Crystal, Symmetry, Case, Theory, Remark, Result
gas-phase reaction Al(CH3)2Cp → Al(CH3)2 + Cp, -, -, ωB97M-V//PBE0-D3(BJ), not checked against measurements, reaction enthalpy at 298 K 347.2 kJ/mol
gaseous Si(nBu)Cl3, -, name: butyltrichlorosilane, binary-encounter-Bethe (BEB) theory on Hartree-Fock orbitals with an ωB97M-V threshold, not checked against measurements, total electron-impact ionization cross section at 100 eV 20.9 Å²; total electron-impact ionization cross section at 200 eV 16.4 Å²; total electron-impact ionization cross section at 500 eV 9.51 Å²; total electron-impact ionization cross section at 1000 eV 5.72 Å²
[MoOF2(OH)2]− in water, -, "distorted trigonal bipyramidal, doublet", ωB97M-V/SMD//B3LYP-D4 with no outer waters, -, HOMO energy -8.566 eV; LUMO energy (may be a diffuse state) 0.572 eV; continuum solvation energy -253.2 kJ/mol; dipole moment (about the center of mass) 3.72 D
Ni-for-Al substitution at the CSL interface of NiAl(110) and WC-type TaN(0001) (Ta-terminated), -, "one antisite atom per 1.51 nm², 13:20 coincidence of surface cells, 16.1° rotation, TaN strained by 1.5% and -0.6%", r2SCAN, "this method missed its lab check; an idealized interface, with no sites tried inside the TaN; the host has moments that may be an artifact; the conductor would break within itself first", Rice-Wang change in the work of separation per antisite atom (negative if embrittling) (antisite atom on the NiAl fracture surface) 0.92 eV; change in the work of separation per area (antisite atom on the NiAl fracture surface) 0.10 J/m²
monoclinic ZrO2, #14, "N atom occupying an O lattice site, charge +2, spin 1/2, on the O site with 3 Zr at a mean 2.09 Å, about C1 symmetry, nucleus: Zr with 7 O at 2.07 to 2.30 Å, 3.13 Å from the atom with the most spin", PBEsol on HSE06 geometries, the isotropic part lacks core polarization, axial ⁹¹Zr hyperfine coupling b (A∥ = a + 2b) -2.28 MHz
CH3C(C)CH2* dissociation to CH3C(C)CH* + H* at the (111) surface of iridium, -, -, r2SCAN+rVV10//rev-vdW-DF2, the same calculation in rev-vdW-DF2 missed its lab check, activation barrier from the adsorbed reactant 0.60 eV
interstitially O-doped Σ3 (111)[1-10] symmetric tilt GB in bcc W, -, "0.17 nm² of boundary per O atom, tensile test along the boundary normal at T = 0 K, in-plane lattice constants held fixed, 30-site bicrystal, shortest in-plane dimension 4.5 Å, boundary separation 14 Å", r2SCAN, not checked against measurements, change in the ideal tensile strength from the clean boundary's -57.7 %
non-crystalline In–Ga–Zn oxide with [In]:[Ga]:[Zn] = 3:2:1, -, "O atom (bonded to 4 In; 2.70 Å from the defect) at interstitial H (charge -1; as H on metal; nearest metals In at 1.9 Å, In at 1.9 Å, Zn at 2.7 Å, In at 3.2 Å and In at 3.3 Å)", r2SCAN, such values missed their lab check; a learned potential made the glass; usually not the lowest form at this charge, quadrupole coupling C_Q of ¹⁷O -3.31 MHz; field-gradient asymmetry η 0.88
interface-adjacent H interstitial in the Al2O3/GaN(0001) heterostructure, -, "N-face (000-1) GaN against Al2O3, interface 2, 5.1 Å into the GaN, neighbours 1 N (charge +1) or 3 Ga (charge -1)", HSE06, one site in one model; a metastable level; this method missed its lab check, transition level above valence band of GaN (0/-1) 1.95 eV; transition level below conduction band of GaN (0/-1) 1.26 eV; transition level above valence band of amorphous Al2O3 (0/-1) 3.43 eV; transition level below conduction band of amorphous Al2O3 (0/-1) 2.00 eV
baddeleyite-type HfO2, -, "missing O atom neighboring an Al atom occupying a Hf lattice site, 0 charge state, spin-1/2, at the O site with 3 Hf neighbors at an average distance of 2.08 Å, near-C1 symmetry", DD-PBE0 on HSE06 geometries, -, net spin on all the Al atoms 0.07 electrons; net spin on all the Hf atoms 0.58 electrons; net spin on all the O atoms 0.35 electrons
silicon (100)-(2×1) surface with one OH group and one hydrogen atom per dimer and the groups lined up on one side of the row, -, "band of the N-C stretch of CH2 bonded to C and N (mixed with the N-C stretch of CH3 bonded to N; skeletal bend at Hf bonded to three N and O; one mode per cell) at the reacting site after the step O-H* + Hf(NEtMe)4 → O-Hf(NEtMe)3* + HNEtMe, cell area 1.2 nm²", r2SCAN+rVV10, the product may have lower forms, mean length of the stretching bonds 1.470 Å; Cartesian force constant between the bond's two atoms (along the bond) 17.1 eV/Å²; share of the named motion in the band 19 %
gaseous Mo(CO)4(CNMe)⁻, -, "doublet, anion of: tetracarbonyl(methyl isocyanide)molybdenum", ωB97X-D3(BJ), -, Hirshfeld charge on the Mo atom 0.13 e; least positive Hirshfeld charge on one carbonyl ligand -0.27 e; most positive Hirshfeld charge on one carbonyl ligand -0.21 e; Hirshfeld charge on the methyl isocyanide ligand -0.20 e; Hirshfeld spin population on the Mo atom 0.31; lowest Hirshfeld spin population on one carbonyl ligand -0.04
elementary step cyclo[CCHCHCHCHCH]* → cyclo[CCCHCHCHCH]* + H* on the Ru(10-15) surface, -, -, harmonic transition-state theory on r2SCAN+rVV10//rev-vdW-DF2, the same calculation in rev-vdW-DF2 missed its lab check on barriers, "log10 of the forward rate constant in s⁻¹ (200 °C) 5.8; log10 of the forward rate constant in s⁻¹ (300 °C) 7.1; log10 of the forward rate constant in s⁻¹ (400 °C) 8.1; log10 of the backward rate constant in s⁻¹ (300 °C, per site at unit coverages) 7.3"
reaction Al(CH2CHCH2)(N(CH3)2)* → Al(N(CH3)2)* + CH2CHCH2* on Al/Rh-terminated RhAl(110), -, -, harmonic transition-state theory on r2SCAN+rVV10//rev-vdW-DF2, the same calculation in rev-vdW-DF2 missed its lab check on barriers, "log10 of the forward rate constant in s⁻¹ (200 °C) 7.2; log10 of the forward rate constant in s⁻¹ (300 °C) 8.5; log10 of the forward rate constant in s⁻¹ (400 °C) 9.3; log10 of the backward rate constant in s⁻¹ (300 °C, per site at unit coverages) 5.1"
gaseous Hf(NH2)2(NMe2)2⁺, -, "doublet, cation of: diamidobis(dimethylamido)hafnium", ωB97X-D3(BJ), -, shortest Hf-N distance (center to ligand) 1.997 Å; longest Hf-N distance (center to ligand) 2.233 Å; smallest N-Hf-N angle 96 degrees; largest N-Hf-N angle 116 degrees
low-density a-InGaZnO4 (ρ = 4.75 g/cm³), -, "Ga atom (bonded to 4 O; 2.83 Å from the defect) at interstitial H (charge -1; as a hydroxyl; nearest metals In at 2.7 Å, In at 2.8 Å, In at 2.8 Å, Ga at 2.8 Å and Ga at 2.9 Å)", HSE06 on r2SCAN geometries, "such values missed their lab check; a learned potential made the glass; it may ionize in a larger cell; metals trap two of the electrons, and in HSE06 such forms are almost never as stable as charge +1; includes a lasting rearrangement of the glass; the sign means little, as η is near 1", quadrupole coupling C_Q of ⁷¹Ga 17.3 MHz
gaseous GaMe3(NMe3), -, name: trimethyl(trimethylamine)gallium, binary-encounter-Bethe (BEB) theory on Hartree-Fock orbitals with an ωB97M-V threshold, not checked against measurements, peak total electron-impact ionization cross section 22.7 Å²; electron energy at the peak of the ionization cross section 75 eV
gaseous TaH2Cl2⁻, -, anion of: dichlorodihydridotantalum, ωB97M-V//ωB97X-D3(BJ), -, ground-state spin multiplicity 3
amorphous In-Ga-Zn oxide (In:Ga:Zn = 1:1:2), -, "In atom (bonded to 6 O at 2.11 to 2.48 Å), defect-free, quenched sample 6", r2SCAN, "such values missed their lab check, which had only other elements; a learned potential made the glass", quadrupole coupling C_Q of ¹¹⁵In 200 MHz; field-gradient asymmetry η 0.45
Mo, #229, "compressive loading in the [110] direction, uniaxial stress state", PBEsol, not checked against measurements, ideal compressive strength (first peak of the true stress) 32.5 GPa; engineering compressive strain at the peak stress 12 %
reaction 3 Rh(acac)(CO)2(g) + 4 SiH3CH3(g) → Rh3Si4(s) + 3 CH3CCH(g) + 3 CH2CO(g) + 9 CO(g) + 12 H2(g) + CH3(g), -, acac: acetylacetonate, CCSD(T) with measured sublimation enthalpies and rev-vdW-DF2's formation energy of the solid, -, reaction enthalpy at 298 K 11.78 eV
gaseous AlF3(CO), -, name: carbonyltrifluoroaluminium, CCSD(T)//ωB97X-D3(BJ), not checked against measurements, vertical ionization energy 14.67 eV; vertical electron affinity -0.04 eV; adiabatic electron affinity 1.20 eV; anion vertical detachment energy 2.33 eV
gas-phase dissociation Ga(Me-amd)⁻ (rearranged) → Ga + Me-amd⁻, -, "Me-amd: N,N'-dimethylacetamidinato", ωB97M-V//ωB97X-D3(BJ), not checked against measurements; the ion is at best metastable; a dipole-bound anion wouldn't show in this basis, dissociation energy at 0 K 1.66 eV
gas-phase dissociation AlBr3(py) → AlBr3 + pyridine, -, py: pyridine, B2GP-PLYP-D3(BJ)//ωB97X-D3(BJ), not checked against measurements, bond dissociation energy at 0 K 1.77 eV